ωB97X-D3(BJ) run on transition state of the gas-phase insertion Pt(MeCp)(CH3)3 + SiCl2 → Pt(SiCl2CH3)(MeCp)(CH3)2, singlet path finished: magnitude of the imaginary frequency = 148 cm-1, total Hirshfeld charge on the first reactant's atoms = 0.49 e
transition-state theory on rev-vdW-DF2//r2SCAN+rVV10 run on amorphous HfO2 with 6.7×10¹⁴ OH/cm², reaction O-[C3H9Si]* + HfI4 → O-HfI3* + [C3H9Si]I at a full inhibitor layer of (dimethylamino)trimethylsilane (bound by SiMe3(NMe2) + H* → SiC3H9* + C2H7N; 2.5 per nm²), less one molecule per cell,, 1.19 nm² cell, gas at 10 Pa (remark: not checked against measurements; one patch of a glass that a learned potential made; with estimated vibrations) finished: log10 of the net rate per site in s⁻¹, ignoring competing reactions (150 °C) = -6.8, log10 of the net rate per site in s⁻¹, ignoring competing reactions (250 °C) = -6.0, log10 of the net rate per site in s⁻¹, ignoring competing reactions (350 °C) = -5.4
r²SCAN run on IGZO (InGaZnO4) [P2/m], hydrogen interstitial defect adjacent to the oxygen self-interstitial (H(i)–O(i)), with its cations ordered, in its lowest form at each charge (remark: the pair may not be bound; the supercell may bias an open shell's anisotropy; not checked against measurements) finished: slope of the formation energy with tensile biaxial strain in the (001) plane (charge +2, Fermi level at the valence band top) = 142 meV/%, slope of the formation energy with tensile strain under uniaxial stress along [100] (charge +2, Fermi level at the valence band top) = 21 meV/%
one-shot HSE06 on r2SCAN+rVV10 orbitals and geometries run on unsupported 6-cation-layer slab model of the brookite TiO2 (001) surface, indexed on a 9.2 × 5.4 × 5.1 Å cell, with 1 × (O replaced by 2 F) on each face per 50 Å² cell (remark: not checked against measurements; these methods wrongly put other TiO2 phases below rutile) finished: energy relative to the bulk rutile (P42/mnm) phase and free HF and H2O at 0 K = 68.8 meV per cation, energy of the crystal that it was cut from relative to the bulk rutile (P42/mnm) phase = -42.7 meV per cation
r²SCAN run on W [Pm-3n], interstitial H, another low site, H next to 4 W, 1.79 Å from the nearest ideal W site (remark: not checked against measurements) finished: relative energy (above r2SCAN's most stable site, which has H next to 4 W; without zero-point energy) = 0.23 eV
r2SCAN+rVV10 run on α-cristobalite SiO2(101) with 4.9 Si-CH3 per nm², Cl atom (bonded to C of the surface) of reacted Cl2 (split into CH3Cl (with CH3 from the slab, with no bond to the surface) and Cl (on Si)), coverage 0.61 per nm² (remark: other products may be lower) finished: bond length Cl-C (to the surface) = 1.79 Å, height above the adsorbate-free surface's top heavy atom = 2.0 Å
transition-state theory on rev-vdW-DF2//r2SCAN+rVV10 run on amorphous Al2O3 with 7.2 OH per nm², reaction [C4H4N]* + MoO2Cl2 → Cl* + [C4H4N]MoO2Cl at a full inhibitor layer of pyrrole (bound by pyrrole + OH* → C4H4N* + H2O; 2.7 per nm²), 1.11 nm² cell, gas at 10 Pa (remark: not checked against measurements; one patch of a glass that a learned potential made; the slab has a lower form; with estimated vibrations) finished: log10 of the net rate per site in s⁻¹, ignoring competing reactions (250 °C) = -5.0, log10 of the net rate per site in s⁻¹, ignoring competing reactions (400 °C) = -4.1, log10 of the net rate per site in s⁻¹, ignoring competing reactions (550 °C) = -3.6
r2SCAN+rVV10 run on slab model of the orthorhombic Pca21 ZrO2 (001) surface (free-standing, 6 cation layers), polar axis c, with 1 HF taken up on each face per 27 Å² cell, faces named by its polarization as cut (remark: not checked against measurements; the film left that phase as it relaxed, and what it became depends on the search; sensitive to the arrangement of H; the k-mesh can miss a band edge) finished: ionisation energy (polarization's positive face) = 7.55 eV, ionisation energy (polarization's negative face) = 7.76 eV, electron affinity (polarization's positive face) = 3.21 eV, electron affinity (polarization's negative face) = 3.42 eV, calculated band gap (counting any surface states) = 4.34 eV